First-principles data

Calculations on the (101) surface of AsCu₃S₂Se₂ (C2) with r²SCAN yield a surface energy per unit area of 0.30 J/m2. Calculations on the (121) surface of Pd₄Sb₄Sr₃ (Immm) with r²SCAN yield a surface energy per unit area of 0.59 J/m2. With r2SCAN+rVV10, we obtain for the (001) surface of N6SO2 (C2/c) a surface energy per unit area of 0.11 J/m2. With r2SCAN+rVV10, we obtain for the (110) surface of Cs2HgTe (Fm-3m) a surface energy per unit area of 0.27 J/m2. Calculations on the (100) surface of Au₆Cu₂Ga (P4₂/mnm) with r²SCAN yield a surface energy per unit area of 0.95 J/m2. Calculations on the (001) surface of As₃Cd₄Cs (P4/mmm) with r2SCAN+rVV10 (remark: may be polar) yield a surface energy per unit area of 0.58 J/m2. Calculations on the (012) surface of AuBaGe₃Sr (Fmmm) with r²SCAN yield a surface energy per unit area of 0.65 J/m2. Calculations on the (001) surface of NiSeO3 (Pnma) with r2SCAN+U yield a surface energy per unit area of 0.41 J/m2. With GGA-PBEsol, we obtain for the (331) surface of ScNi2Al (Fm-3m) (no spin) a surface energy per unit area of 1.87 J/m2. With r²SCAN, we obtain for the (111̄) surface of monoclinic double perovskite NbO₆ScSr₂ a surface energy per unit area of 1.25 J/m2. With r²SCAN, we obtain for the (101̄4) surface of As₂Cu₄Sr (R3̄m) a surface energy per unit area of 0.74 J/m2. Calculations on the (111) surface of Ce₃O₁₆Zr₅ (C222) with r²SCAN yield a surface energy per unit area of 1.20 J/m2. With r²SCAN, we obtain for the (201) surface of LaNRuSi (P4/nmm) a surface energy per unit area of 0.17 J/m2. Calculations on the (312̄) surface of BiSe₂ (C2/m) with r2SCAN+D4 yield a surface energy per unit area of 0.41 J/m2. With r²SCAN, we obtain for the (101̄4) surface of HfN₂Y (R3̄m) a surface energy per unit area of 1.41 J/m2. With r2SCAN+rVV10, we obtain for the (110) surface of SrWO4 (P21/c) a surface energy per unit area of 0.65 J/m2.